{"formula": "Y2ZnO4", "sg": "C2/m, No. 12", "case": "titanium on the yttrium site (Ti_Y) (site 2 of 2), 1 in every 8 substituted", "xc": "r²SCAN", "total spin moment ms of the cell [μB]": 1, "largest on-site spin moment [μB]": 0.070}
{"formula": "wurtzite ZnS", "sg": "P6_3mc, No. 186", "case": "rhenium on the zinc site (Re_Zn), 1 in every 24 substituted", "xc": "SOGGA", "total spin moment ms of the cell [μB]": 0.997, "largest on-site spin moment [μB]": 0.532}
{"formula": "cubic ZrV2O7", "sg": "Pa-3, No. 205", "case": "hydrogen on the oxygen site (H_O) (next to 1 V), 1 in every 28 substituted", "xc": "r²SCAN", "total spin moment ms of the cell [μB]": 1, "largest on-site spin moment [μB]": 0.598}
{"formula": "Sr2HgO2Br2", "sg": "C2/m, No. 12", "case": "neutral strontium-site vacancy (V_Sr), 28-atom supercell", "xc": "PBEsol", "remark": "doubtful: the moment doesn't fit the electron count, so bands are partly filled on this k-mesh", "total spin moment ms of the cell [μB]": 1.865, "largest on-site spin moment [μB]": 0.345}
{"formula": "Rb2KTeH", "sg": "P4/mmm", "case": "As substituting for Te, 1 in 8", "xc": "r²SCAN", "total spin moment ms of the cell [μB]": 1, "largest on-site spin moment [μB]": 0.788}
{"formula": "FeCo2F6", "sg": "P-31m, No. 162", "case": "aluminum on the cobalt site (Al_Co), 1 in every 6 substituted", "xc": "r²SCAN", "total spin moment ms of the cell [μB]": 1.797, "largest on-site spin moment [μB]": 3.599}
{"formula": "Ti3SiO8", "sg": "P2/m, No. 10", "case": "neutral titanium-site vacancy (V_Ti) (site 1 of 2), 48-atom supercell", "xc": "AM05", "remark": "doubtful: the moment doesn't fit the electron count, so bands are partly filled on this k-mesh", "total spin moment ms of the cell [μB]": 2.962, "largest on-site spin moment [μB]": 0.592}
{"formula": "Na2YInI6", "sg": "R3, No. 146", "case": "cadmium on the sodium site (Cd_Na) (site 2 of 2), 1 in every 6 substituted", "xc": "PBEsol", "total spin moment ms of the cell [μB]": 1, "largest on-site spin moment [μB]": 0.408}
{"formula": "InAl2B3N6", "sg": "Cm, No. 8", "case": "neutral nitrogen-site vacancy (V_N) (site 1 of 6), 36-atom supercell", "xc": "r²SCAN", "total spin moment ms of the cell [μB]": 1, "largest on-site spin moment [μB]": 0.101}
{"formula": "HgB4O7", "sg": "Pmn2_1, No. 31", "case": "gallium on the mercury site (Ga_Hg), 1 in every 4 substituted", "xc": "r2SCAN+D4", "total spin moment ms of the cell [μB]": 1, "largest on-site spin moment [μB]": 0.260}
{"formula": "alpha-NiMoO4", "case": "niobium on the molybdenum site (Nb_Mo) (site 2 of 2), 25% Nb doping", "xc": "Hartree-Fock", "total spin moment ms of the cell [μB]": 7, "largest on-site spin moment [μB]": 1.872}
{"formula": "CuAu-ordered CuInS2", "case": "selenium on the indium site (Se_In), 1 in every 8 substituted", "xc": "PBEsol", "total spin moment ms of the cell [μB]": 0.968, "largest on-site spin moment [μB]": 0.166}
{"formula": "V2Pt2S3Se5", "sg": "P1", "case": "Sb substituting for V (next to 3 S and 3 Se), 1 in 4", "xc": "r²SCAN", "total spin moment ms of the cell [μB]": 4, "largest on-site spin moment [μB]": 1.664}
{"formula": "Mg3Zn4S2Se5", "sg": "R3m, No. 160", "case": "neutral zinc-site vacancy (V_Zn) (site 1 of 4), 42-atom supercell", "xc": "SOGGA11", "remark": "doubtful", "total spin moment ms of the cell [μB]": 0.230, "largest on-site spin moment [μB]": 0.046}
{"formula": "alpha-cristobalite GeO2", "case": "iridium on the germanium site (Ir_Ge), 1 in every 8 substituted", "xc": "PBEsol", "total spin moment ms of the cell [μB]": 0.999, "largest on-site spin moment [μB]": 0.606}
{"formula": "Cs2Al2P2O9", "sg": "P-1, No. 2", "case": "zinc on the aluminum site (Zn_Al), 1 in every 4 substituted", "xc": "PBEsol", "total spin moment ms of the cell [μB]": 1, "largest on-site spin moment [μB]": 0.205}
{"formula": "ZnAl2SnO6", "sg": "R3, No. 146", "case": "neutral aluminum-site vacancy (V_Al) (site 1 of 2), 40-atom supercell", "xc": "r2SCAN+D3(BJ)-ATM", "total spin moment ms of the cell [μB]": 3, "largest on-site spin moment [μB]": 0.463}
{"formula": "Cd6S5Se", "sg": "C222, No. 21", "case": "neutral cadmium-site vacancy (V_Cd) (next to 4 S), 24-atom supercell", "xc": "r2SCAN+D3(BJ)-ATM", "remark": "doubtful: the moment doesn't fit the electron count, so bands are partly filled on this k-mesh", "total spin moment ms of the cell [μB]": 1.551, "largest on-site spin moment [μB]": 0.253}
{"formula": "L12 VPd3", "case": "cobalt on the palladium site (Co_Pd), 1 in every 24 substituted", "xc": "r²SCAN", "total spin moment ms of the cell [μB]": 14.46}
{"formula": "MnCuGa", "sg": "P6_3/mmc, No. 194", "xc": "r²SCAN", "total spin moment ms of the cell [μB]": 44.43, "largest on-site spin moment [μB]": 3.860}
{"formula": "CaPS3", "sg": "R-3, No. 148", "case": "neutral native calcium interstitial (Ca_i), 40-atom supercell", "xc": "r2SCAN+D3(BJ)", "remark": "doubtful: the moment doesn't fit the electron count, so bands are partly filled on this k-mesh", "total spin moment ms of the cell [μB]": 1.111, "largest on-site spin moment [μB]": 0.027}
{"formula": "Tl2ReCl6", "sg": "Fm-3m, No. 225", "case": "lead on the thallium site (Pb_Tl), 1 in every 8 substituted", "xc": "BLYP", "remark": "not the ground state", "total spin moment ms of the cell [μB]": 11, "largest on-site spin moment [μB]": 2.131}
{"formula": "Sc4InGaN6", "sg": "Pmm2", "case": "neutral Sc vacancy (site 4 of 4), 24-atom cell", "xc": "WC", "remark": "doubtful", "total spin moment ms of the cell [μB]": 0.357, "largest on-site spin moment [μB]": 0.106}
{"formula": "RaB2PbO6", "sg": "R-3, No. 148", "case": "neutral native oxygen interstitial (O_i), 40-atom supercell", "xc": "r²SCAN", "total spin moment ms of the cell [μB]": 2, "largest on-site spin moment [μB]": 0.783}
{"formula": "Ti2Cu3Al", "sg": "P6_3/mmc, No. 194", "case": "neutral aluminum-site vacancy (V_Al), 36-atom supercell", "xc": "SOGGA", "remark": "doubtful", "total spin moment ms of the cell [μB]": 16.33}
{"formula": "ordered GaP0.875As0.125", "sg": "P1, No. 1", "case": "neutral gallium-site vacancy (V_Ga) (site 2 of 8), 32-atom supercell", "xc": "r²SCAN", "remark": "doubtful: the moment doesn't fit the electron count, so bands are partly filled on this k-mesh", "total spin moment ms of the cell [μB]": 1.448, "largest on-site spin moment [μB]": 0.310}
{"formula": "sodalite-type Cd4Al6O12Te", "case": "silicon on the aluminum site (Si_Al), 1 in every 12 substituted", "xc": "PBEsol", "remark": "doubtful: the moment doesn't fit the electron count, so bands are partly filled on this k-mesh", "total spin moment ms of the cell [μB]": 0.547, "largest on-site spin moment [μB]": 0.020}
{"formula": "CaIrO3-type MgGeO3", "case": "nickel on the magnesium site (Ni_Mg), 1 in every 6 substituted", "xc": "r2SCAN+rVV10", "total spin moment ms of the cell [μB]": 2, "largest on-site spin moment [μB]": 1.637}
{"formula": "BaTi2AlO6", "sg": "Cm", "case": "neutral F interstitial, 30-atom cell", "xc": "r²SCAN", "total spin moment ms of the cell [μB]": 1.999, "largest on-site spin moment [μB]": 0.649}
{"formula": "HP3-SiS2", "case": "antimony on the silicon site (Sb_Si), 1 in every 8 substituted", "xc": "LAK", "total spin moment ms of the cell [μB]": 1, "largest on-site spin moment [μB]": 0.134}
{"formula": "ScInTe3", "sg": "Cc", "case": "Mn substituting for Sc, 1 in 6", "xc": "rVV10", "total spin moment ms of the cell [μB]": 4.074, "largest on-site spin moment [μB]": 3.974}
{"formula": "K2Ag2ZrS4", "sg": "C2", "case": "neutral Zr-on-Ag antisite (site 1 of 2), 36-atom cell", "xc": "r²SCAN", "total spin moment ms of the cell [μB]": 0.999, "largest on-site spin moment [μB]": 0.230}